Simulation summary

formula & space group & system & method & remark & result \\
\hline
HfBaO2 & R3m & - & MACE-MPA-0 (machine-learned potential) & - & lowest optical phonon at the zone centre (negative if imaginary) -27.66 cm⁻¹ \\
TiSe2 & - & sheet, on the lattice of TaSe2 & GGA-PBEsol & - & work function 5.33 eV \\
Z phase (CrNbN) & - & - & r²SCAN & - & lowest optical phonon at the zone centre (negative if imaginary) 142.0 cm⁻¹ \\
Al4PSb3 & Cmmm & - & GGA-PBE & doubtful: it includes the strain energy of another functional's geometry & energy of formation 0.15 eV/atom \\
Bi2SnSe2Te2 & R3m & - & LDA & without LO-TO splitting & top optical phonon 166 cm-1 \\
LiCaAlP2 & Pmmm & -0.75% biaxial strain in the (001) plane & GGA-PBE & - & longest distance from Al to its first shell of neighbours 2.453 Å; strain normal to the (001) plane 2.103 % \\
Hg2PCl & R3m & - & GGA-PBEsol & - & density of states within about 0.2 eV of the Fermi level 0.155 states/eV per atom; mean Fermi velocity 3.846 10⁵ m/s \\
In2BAlSbAs3 & Cm & - & MACE-MPA-0 (machine-learned potential) & - & bulk modulus 54 GPa \\
Al6WTi & P4/mmm & - & PET-OMat-S (machine-learned potential) & - & elastic constant C44 91.45 GPa; Poisson's ratio (Hill average) 0.228; longitudinal speed of sound in a polycrystal 6.572 km/s; transverse speed of sound in a polycrystal 3.902 km/s; elastic Debye temperature 516.8 K \\
TiGeO4 & F-43m & - & PBE0 & - & calculated smallest direct gap 6.678 eV \\
TiSi3O8 & Cmmm & constrained to the SnSi3O8 lattice & GGA-PBEsol & - & mean distance to the nearest neighbour 1.819 Å; mean distance from the Ti site to its 6 nearest neighbours 1.951 Å \\
Ge4S3Se5 & C2 & +2% biaxial strain in the (001) plane & PBE0@PBE & - & calculated smallest direct gap 3.450 eV \\
Ga4In3As7 & R3m & - & PET-OMAD-S (machine-learned potential) & - & shear modulus (Hill average) 29.64 GPa; Young's modulus (Hill average) 75.93 GPa; elastic constant C11 102.4 GPa; elastic constant C12 37.64 GPa; elastic constant C13 31.02 GPa; elastic constant C33 115.3 GPa \\
Pt8Ge3Si5 & Pm & - & GGA-PBEsol & - & volume 15.4 Å³/atom \\
fluorite-type cobalt disilicide & Fm-3m & uniaxially strained by +1% along [111] & GFN1-xTB (tight binding) & - & lowest optical phonon at the zone centre (negative if imaginary) 302.1 cm⁻¹ \\
Mn3CuLi2O8 & R-3m & - & RPBE & doubtful & density of states within about 0.4 eV of the Fermi level 0.267 states/eV per atom; spin polarisation near the Fermi level 29.97 % \\